DFT results

Crystal, Symmetry, System, Method, Remark, Result
TaTi4S7Se3, P3m1, -, SCAN, -, mean density of states in a window of roughly ±0.4 eV centred on EF 0.326 states/eV per atom
Al3 As8 Ga5, "R3m, No. 160", "R3m ordering, 38% unlike pairs", HSE06, doubtful: the cell may not be fully relaxed, calculated bandgap energy 1.62 eV